First-principles data

hcp-Ru STGB (112̄2)[11̄00] with Pd solute, ground-state solute position, one solute per 0.95 nm² of boundary | r2SCAN | shortest Pd-Ru distance from the solute: 2.65 angstrom | Bader charge on the Pd solute atom: -0.29 e | palladium solute atomic volume from Voronoi analysis: 14.6 Å3